First-principles data

ordered Ge<sub>0.5</sub>Si<sub>0.5</sub>O<sub>2</sub> [Cmmm], uniaxial [100] strain of -1.2% / PBEsol / volume 8.5 Å3/atom
ZrSi<sub>2</sub>N<sub>4</sub> [I-42d] / RPBE / volume 10.9 Å3/atom